Computed values

[r2SCAN+rVV10] strontium and tantalum co-doped o-HfO2 (Pbcn), dopant contents 3.12% Sr and 6.25% Ta of cation sites, fully relaxed, single Hf29Ta2SrO64 SQS: effective coordination of Ta atoms = 5.7, average length of bonds to Ta = 1.992 Å, effective coordination of Hf atoms = 5.8, average length of bonds to Hf = 2.080 Å, effective coordination of Sr atoms = 6.0, average length of bonds to Sr = 2.377 Å